Calculated properties

| Crystal | Space group | Theory | Mixing enthalpy with respect to I-4 Be2GeSiP4 and I-4 Be2GeSiAs4 [meV atom⁻¹] |
|---|---|---|---|
| Be2GeSiAs2P2 | P1 | SCAN | 3.499 |